formula; space group; method; shear modulus [GPa]; Young's modulus [GPa]; measured
SnAl₂MgN₄; Pmn2₁; r2SCAN; 93; 236; -
In₂Ca₃Cl₈; C2/m; r2SCAN+rVV10; 4; 12; -
NdMgGa; P-62m; r2SCAN; 44; 106; -
CdHgAsBr; Pmma; r2SCAN+rVV10; 9; 25; -
AgSi₃₁B₁₆P₁₆; C2; r2SCAN; 84; 206; -
YVO4; I41/amd; r2SCAN+rVV10; 53; 142; Young's modulus 133 GPa
Nb15C8Sb; Cm; r2SCAN; 103; 265; -
LiIn2I3; Pnma; r2SCAN+rVV10; 7; 19; -
Te₄O₉; R-3; r2SCAN+rVV10; 30; 76; -
α-quartz-type FePO₄; P3₁21; r2SCAN+U; 18; 44; -
Bi₂La₂Ca; I4/mmm; r2SCAN; 25; 63; -
Pb4SnTe5; I4/mmm; r2SCAN+rVV10; 28; 70; -
La₂O; R-3m; r2SCAN; 16; 44; -
AcPtI; P-3m1; r2SCAN; 7; 19; -
Ni₃Fe₄; I4/mmm; r2SCAN; 61; 165; -
Be₂AuRu; P4/mmm; r2SCAN; 74; 195; -
SrB₂S₄; P2₁/c; r2SCAN; 28; 71; -
Zn₂CdMgTe₄; I-42m; r2SCAN; 18; 48; -
InAc₄Te₃; Cmmm; r2SCAN; 23; 58; -
TbRh3Sn2; P-3m1; r2SCAN; 36; 98; -
fluorite-type BaF₂; -; r2SCAN+rVV10; 26; 68; shear modulus 25.49 GPa (fluorite, single crystal, 298 K, Hill average of single-crystal constants, ultrasonic pulse), Young's modulus 65.4 GPa (298 K, Hill average of single-crystal elastic constants)
CrSc₃Mg₂S₈; R-3m; r2SCAN; 30; 79; -
ScInIrO6; P321; r2SCAN; 65; 172; -
Rh₄ThCa; F-43m; r2SCAN; 54; 145; -